{"formula": "NbBiBa₂O₆", "sg": "#12", "case": "uniaxial [001] strain of +0.8%", "xc": "MACE-MPA-0+D3(BJ) (machine-learned potential)", "total energy per atom referenced to zero strain [meV atom⁻¹]": 0.477, "uniaxial stress σ (positive in tension) [GPa]": 1.191}
{"formula": "Ga2NAs", "sg": "P-4m2", "case": "+3% shear strain between [110] and [001]", "xc": "r²SCAN", "total energy per atom referenced to zero strain [meV atom⁻¹]": 3.461, "tangential stress [GPa]": 2.265}
{"formula": "Mg₃RbCs₂H₉", "sg": "#166", "case": "uniaxial [112̄0] strain of -3%", "xc": "r²SCAN", "total energy per atom referenced to zero strain [meV atom⁻¹]": 2.252, "uniaxial stress σ (positive in tension) [GPa]": -1.518}
{"formula": "ordered Si₀.₅Ge₀.₅", "sg": "#69", "case": "(001) biaxial strain, ε = -1%", "xc": "GGA-PBEsol", "total energy per atom referenced to zero strain [meV atom⁻¹]": 1.882, "average of the two in-plane principal stresses (tension taken as positive) [GPa]": -1.371}
{"formula": "rhombohedral Sb₂Te₃", "case": "uniaxial [11̄00] strain of +1.6%", "xc": "MACE-MPA-0+D3(BJ) (machine-learned potential)", "total energy per atom referenced to zero strain [meV atom⁻¹]": 0.887, "uniaxial stress σ (positive in tension) [GPa]": 0.574}
{"formula": "Sr₆S₅Se", "sg": "#12", "case": "(001) biaxial strain, ε = +1.5%", "xc": "r2SCAN+D3(BJ)-ATM", "total energy per atom referenced to zero strain [meV atom⁻¹]": 3.635, "average of the two in-plane principal stresses (tension taken as positive) [GPa]": 1.376}
{"formula": "CuAu I", "case": "uniaxial [100] strain of +2%", "xc": "AM05", "remark": "doubtful", "total energy per atom referenced to zero strain [meV atom⁻¹]": 2.089}
{"formula": "MoHgO₄", "sg": "#15", "case": "(100) biaxial strain, ε = -2.4%", "xc": "r2SCAN+SOC", "total energy per atom referenced to zero strain [meV atom⁻¹]": 4.622, "average of the two in-plane principal stresses (tension taken as positive) [GPa]": -2.342}
{"formula": "AlGaIn₂Se₄", "sg": "#5", "case": "(001) biaxial strain, ε = +4.5%", "xc": "GGA-PBEsol", "total energy per atom referenced to zero strain [meV atom⁻¹]": 13.81}
{"formula": "2H-MoTe₂", "sg": "#194", "case": "(0001) biaxial strain, ε = -2%", "xc": "rev-vdW-DF2", "total energy per atom referenced to zero strain [meV atom⁻¹]": 10.71, "average of the two in-plane principal stresses (tension taken as positive) [GPa]": -3.230}
{"formula": "ordered InP₀.₂As₀.₈", "sg": "#119", "case": "(001) biaxial strain, ε = +2.4%", "xc": "SevenNet-l3i5+D3(BJ) (machine-learned potential)", "total energy per atom referenced to zero strain [meV atom⁻¹]": 7.028, "average of the two in-plane principal stresses (tension taken as positive) [GPa]": 1.664}
{"formula": "Mg2Si2PSbAs2", "sg": "C2", "case": "-1.5% biaxial strain in the (001) plane", "xc": "MACE-MPA-0 (machine-learned potential)", "total energy per atom referenced to zero strain [meV atom⁻¹]": 3.422, "average of the two in-plane principal stresses (tension taken as positive) [GPa]": -1.483}
{"formula": "NaIn3P2Te2", "sg": "P-4m2", "case": "-1% biaxial strain in the (001) plane", "xc": "GGA-PBEsol", "total energy per atom referenced to zero strain [meV atom⁻¹]": 1.154, "average of the two in-plane principal stresses (tension taken as positive) [GPa]": -0.605}
{"formula": "L12 Pd₃Ti", "sg": "#221", "case": "(111) biaxial strain, ε = +1.5%", "xc": "MEAM (force field)", "total energy per atom referenced to zero strain [meV atom⁻¹]": 5.608, "average of the two in-plane principal stresses (tension taken as positive) [GPa]": 3.860}
{"formula": "CdRbSbBr₃Cl₃", "sg": "#1", "case": "uniaxial [100] strain of +1.6%", "xc": "r²SCAN", "total energy per atom referenced to zero strain [meV atom⁻¹]": 0.357, "uniaxial stress σ (positive in tension) [GPa]": 0.200}
{"formula": "Ca₂NI", "sg": "#194", "case": "(101̄0) biaxial strain, ε = +1%", "xc": "LDA", "total energy per atom referenced to zero strain [meV atom⁻¹]": 1.653, "average of the two in-plane principal stresses (tension taken as positive) [GPa]": 1.213}